Simulation summary

monoclinic AlSiTe (C2/m); LDA (VWN); computed E_gap: 0.85 eV